First-principles data

Interstitial O next to interstitial O in HfO2 [Pca21] (charge +2, at a 3-fold site of O, C1 symmetry, atom: the O with the 2nd shortest nearest-neighbour distance of the defect's 3, with 1 O and 2 Hf as neighbours) was studied in r2SCAN meta-GGA, where its Einstein frequency along the stiffest axis (all other atoms fixed) equals 701 cm-1, its second-highest vibrational wavenumber from the single-atom partial Hessian (all other atoms frozen) equals 666 cm-1 and its ν̃_E (softest axis, all other atoms fixed) equals 317 cm-1.